## β-Si3N4(0001) with 6.0 NH2 and 6.0 NH per nm², then modified (NH2 replaced by Cl: 0.7 per nm²), recoil ejection of Cl from the surface, kick along the outward normal to the Cl atom, which has 1 Cl-Si bond to the surface and lies 0.48 Å below the highest atom, 1.50 nm² cell at 0 K
r²SCAN molecular dynamics results
remark: not checked against measurements; the fragment may still share charge with the slab where its flight was stopped
estimated outward kinetic energy of the ejected Cl atom after a recoil of 6.45 eV: 0.26 eV

## gas-phase reaction ZnCl(NEt2) → ZnCl(NHEt) + C2H4
ωB97M-V//PBE0-D3(BJ) results
remark: not checked against measurements
reaction enthalpy at 298 K: 82.7 kJ/mol
ΔG_rxn at 298 K and 1 bar: 31 kJ/mol
ΔG_rxn at 500 K and 1 bar: -5 kJ/mol
ΔG_rxn at 700 K and 1 bar: -41 kJ/mol

## HfC (Fm-3m, #225), H trapped at a vacancy of Hf, H next to 5 Hf, host C displaced off the lattice sites, including the vacancy's formation, H taken from H2 gas, removed Hf referred to the pure element
r²SCAN+rVV10 on rescaled r²SCAN geometries results
remark: not checked against measurements
solution energy E_sol excluding zero-point energy: 8.17 eV
E_sol incl. r2SCAN ZPE: 8.19 eV

## aqueous conversion of [Zr(C2H4NO2)2(OH)2(H2O)2] (dodecahedral, singlet, ligand bound by 2 amine N and 2 carboxyl O) to [Zr(C2H4NO2)2(OH)2(H2O)] (pentagonal bipyramidal, singlet, ligand bound by 2 amine N and 2 carboxyl O), balanced by liquid water; ligand, in any protonation state: glycinate
ωB97M-V/SMD//B3LYP-D4 with 12 explicit outer waters and a learned potential's vibrations results
remark: not checked against measurements; unsure by about 10 kJ/mol
standard Gibbs energy difference (products − reactants) at 25 °C: 12.0 kJ/mol

## rutile TiO2 with 1 Ti replaced by Ca and 2 interstitial hydrogen in a supercell of 8 formula units, lowest arrangement found, stress-free, space group Cm
r²SCAN+rVV10 results
remark: not checked against measurements
calculated band-gap energy: 2.71 eV

## amorphous indium gallium zinc oxide with an atomic ratio of In:Ga:Zn = 4:2:3, O atom (bonded to 1 In, 1 Ga and 2 Zn; 3.91 Å from the defect) at interstitial H (charge -1; as H on metal; nearest metals In at 1.8 Å, In at 2.0 Å, Ga at 2.8 Å, Zn at 3.3 Å and Zn at 3.4 Å)
LAK on r²SCAN geometries results
remark: such values missed their lab check; a learned potential made the glass; usually not the lowest form at this charge; includes a lasting rearrangement of the glass
C_Q (e²qQ/h) of ¹⁷O: -1.61 MHz

## RhSi (P2_13, #198), free-standing 0.46 nm diameter [100] nanowire, 6 atoms per repeat, as Rh3Si3, 300 K, current along the wire
r2SCAN meta-GGA results
remark: not checked against measurements; partly reconstructed from the ideal cut
ballistic conductance at E − EF = -0.2 eV: 2.93 G₀
ballistic conductance at E − EF = -0.1 eV: 2.99 G₀
ballistic conductance at E − EF = +0.1 eV: 3.02 G₀
ballistic conductance at E − EF = +0.2 eV: 3.63 G₀

## adsorbed CHCH2OH on Ir(111)
r²SCAN+rVV10//rev-vdW-DF2 results
remark: the same calculation in rev-vdW-DF2 missed its lab check
formation energy w.r.t. CH4(g) + H2O(g) + H2(g): 1.54 eV

## isolated Sb⁰–I⁰ atom pair, lowest electronic state found, the interaction energy over the bare nuclei's repulsion
scalar-relativistic r²SCAN results
remark: not checked against measurements
screening function at an interatomic distance of 0.35 Å: 0.0879
screening function at an interatomic distance of 0.4 Å: 0.0704
screening function at an interatomic distance of 0.45 Å: 0.0573
screening function at an interatomic distance of 0.5 Å: 0.0471
screening function at an interatomic distance of 0.6 Å: 0.0318
screening function at an interatomic distance of 0.7 Å: 0.0220

## F-terminated TiN(111) (a full F monolayer on the sites of the next N layer), bis(cyclopentadienyl)ruthenium adsorbed, 0.93 nm² cell
r²SCAN+rVV10 results
remark: not checked against measurements
adsorption energy for molecular (undissociated) adsorption, negative if favorable: -0.50 eV

## Ca-doped tetragonal (P42/nmc) HfO2 with Ca on 3.12% of cation sites and compensating vacancies on 1.56% of O sites, clamped to the polar phase's (111) plane at +3% biaxial strain, in its own lowest orientation, one quasi-random Hf31CaO63 cell
HSE06 on r²SCAN+rVV10 geometries results
remark: not checked against measurements; the tetragonal cell is distorted, and is tetragonal only on average
highest occupied level relative to that of the polar Pca2_1 film, aligned at the anions: 0.08 eV
conduction-band offset relative to the polar Pca21 film (anion-aligned): 0.42 eV

## one Al atom on substrate-free monolayer 1H-TaS2 with one vacant Ta site
RPBE on rev-vdW-DF2 geometries results
remark: not checked against measurements; leaving the opening costs more
through-plane migration barrier across the sheet from the landing site: 0.01 eV
permeation barrier across the sheet, referenced to the lowest-energy site: 0.04 eV